Computed values

When Ta3VC4 (C2/m) (ordered, space group R-3m) is calculated with DFT (PBEsol), the DOS near E_F (about ±0.4 eV) is 0.384 states/eV per atom and the energy difference ΔE with respect to the P21/m ordered configuration is -1.920 meV/atom.

When Ba3TaPb2O9 (P4/mmm) is calculated with DFT (r2SCAN), the DOS near E_F (about ±0.4 eV) is 0.066 states/eV per atom.

We ran rev-vdW-DF2 on Nb3MoSe8 (Pmm2) (+1.5% (010) biaxial strain) (remark: doubtful: the k-mesh, or the interpolation on it, may be too coarse) and found that its DOS near E_F (about ±0.4 eV) is 0.631 states/eV per atom.

We ran WC on FeCoSi4 (R-3m) and found that its DOS near E_F (about ±0.4 eV) is 0.573 states/eV per atom.

We ran DFT (PBEsol) on a two-dimensional crystal of vanadium ditelluride (VTe2) (fixed CrTe2 cell) and found that its DOS near E_F (about ±0.4 eV) is 0.819 states/eV per atom and its largest local spin magnetic moment μ_spin is 0.951 μB.

When Ir2CoNi5Si8 (Pm) (at a pressure of 3 GPa) is calculated with DFT (PBE), the DOS near E_F (about ±0.4 eV) is 0.320 states/eV per atom.

When ordered PdSe0.5S1.5 (Pc) (-0.8% (001) biaxial strain) is calculated with DFT (PBE), the DOS near E_F (about ±0.4 eV) is 0.199 states/eV per atom.

We ran DFT (LDA) on ordered Ta5Ge1.5Si1.5 (Fmm2) (ε_[100] = +0.8%, uniaxial) and found that its DOS near E_F (about ±0.4 eV) is 0.379 states/eV per atom.